{"compound": "5-layer stack of GaS in AbbA BccB AbbA BccB AbbA stacking", "system": "atomic planes listed from the bottom, A/B/C for anions and a/b/c for cations", "method": "r2SCAN+rVV10", "remark": "not checked against measurements", "Γ-point valence band edge referenced to the upper vacuum level [eV]": -5.914, "layer-resolved VBM weight (layer 1, numbered bottom to top) [%]": 8, "layer-resolved VBM weight (layer 2, numbered bottom to top) [%]": 25, "layer-resolved VBM weight (layer 3, numbered bottom to top) [%]": 34, "layer-resolved VBM weight (layer 4, numbered bottom to top) [%]": 25, "layer-resolved VBM weight (layer 5, numbered bottom to top) [%]": 8}
{"compound": "bare monoclinic ZrO2(-111)", "system": "reaction Zr* + WF6(g) → [1 W in Zr's place, with 2 F adsorbed]* + ZrF4(g) at a top Zr atom (originally bonded to 6 O), 1.33 nm² cell", "method": "HSE06-D3(BJ)//r2SCAN+rVV10", "remark": "not checked against measurements", "ΔE of the conversion reaction [eV]": -1.79}
{"compound": "reaction Si2H6* → 2 SiH3* on Si-terminated C49-TiSi2(021) (axes a < c < b)", "method": "optB88-vdW//rev-vdW-DF2", "remark": "not checked against measurements", "ΔE_rxn (species adsorbed separately) [eV]": -1.55}
{"compound": "orthorhombic Hf0.5Zr0.5O2(100) film on an amorphous Al2O3 substrate", "system": "O atom (bonded to 2 Al at 1.87 to 1.93 Å, 1 Zr at 2.20 Å and 1 Hf at 2.22 Å; 0.4 Å into the orthorhombic Hf0.5Zr0.5O2 from the interface) in a stack", "method": "PBEsol ΔSCF on HSE06 geometries", "remark": "atoms' shifts narrowly missed their lab check; one small model of the interface; the alloy is an ordered stand-in", "O 1s core-level shift (CLS) from the average BE inside the orthorhombic Hf0.5Zr0.5O2 layer [eV]": 0.49, "initial-state part of the O 1s shift (relative to the mean line inside the orthorhombic Hf0.5Zr0.5O2) [eV]": -0.02, "final-state (screening) part of the O 1s shift (relative to the mean line inside the orthorhombic Hf0.5Zr0.5O2) [eV]": 0.51}
{"compound": "β-Si3N4", "space_group": "P63/m", "system": "Si on N's site next to a vacancy of N, charge +1, C1 symmetry", "method": "DFT (r2SCAN)", "Si–N bond length at the defect [angstrom]": 1.951, "total magnetic moment (spin contribution) [μB]": 1}
{"compound": "the gas-phase dissociative ionization e⁻ + NMe2 → NMe⁺ (rearranged) + CH3 + 2 e⁻", "system": "parent molecule: dimethylaminyl radical", "method": "B2GP-PLYP-D3(BJ)//ωB97X-D3(BJ)", "remark": "not checked against measurements", "reaction threshold energy from thermochemistry at 0 K [eV]": 10.59}
{"compound": "wurtzite Al0.75Sc0.25N doped with 4.17% In on the cation sites", "system": "zero pressure, one Al34Sc12In2N48 SQS", "method": "r2SCAN+rVV10", "crystal density [g/cm3]": 3.575, "effective polar-mode frequency perpendicular to the c-axis [1/cm]": 616, "effective frequency of polar phonons polarized along c [1/cm]": 514}
{"compound": "wurtzite Al0.75Sc0.25N doped with 8.33% Y on the cation sites", "system": "(0001)-oriented film at 0% biaxial strain, single Al32Sc12Y4N48 special quasirandom structure", "method": "DFT (PBEsol)", "remark": "not checked against measurements", "a-axis lattice constant [angstrom]": 3.290, "c [angstrom]": 5.014}
{"compound": "electron-induced heterolytic cleavage AsFCl2 → AsFCl⁺ + Cl⁻ in the gas phase", "method": "B2GP-PLYP-D3(BJ)//ωB97X-D3(BJ)", "remark": "not checked against measurements", "reaction threshold energy from thermochemistry at 0 K [eV]": 8.54}
{"compound": "aqueous Si–O scission in a Si(OH)2F-OSi(OH)3 cluster used to model SiO2 (H2O as the attacking species, ethylenediamine as the promoter)", "system": "associative attack at 1 molar etchant, with 3 more water molecules included explicitly", "method": "r2SCAN-D4/SMD//B3LYP-D4", "remark": "this method missed its lab check", "Gibbs energy change ΔG for forming the prereaction complex from the separated reactants at 25 °C [kJ mol⁻¹]": -35.5, "Gibbs free energy difference ΔG at 25 °C of transition state 1 (Si-O formation accompanied by H transfer) with respect to the sum of the isolated reactants [kJ mol⁻¹]": 4.3, "ΔG(separated reactants → intermediate adduct) at 25 °C [kJ mol⁻¹]": -20.1, "ΔG‡ of the second TS (Si–O scission with H transfer, 25 °C) measured from the separated reactants [kJ mol⁻¹]": 12.8, "free energy of the product complex with respect to the isolated reactants at 25 °C [kJ mol⁻¹]": -17.5}
{"compound": "surface step HCl* + O* → OH* + Cl* over Si-terminated WSi2(112) (tetragonal phase)", "method": "harmonic transition-state theory on rev-vdW-DF2", "remark": "this method missed its lab check on barriers; the surface itself rearranges; a lower minimum lies just before the saddle", "log10 of the forward rate constant in s⁻¹ at 200 °C, per site at unit coverages": 12.4, "log10 of the forward rate constant in s⁻¹ at 300 °C, per site at unit coverages": 12.2, "log10 of the forward rate constant in s⁻¹ at 400 °C, per site at unit coverages": 12.1}
{"compound": "hexagonal molybdenum ditelluride", "system": "tin atom occupying a tellurium lattice site (Sn_Te)", "method": "r2SCAN+rVV10", "Bader charge on Sn for defect charge state q = 0 [e]": 0.26, "Bader charge on Sn for defect charge state q = -1 [e]": 0.08, "Bader charge on Sn for defect charge state q = -2 [e]": 0.00}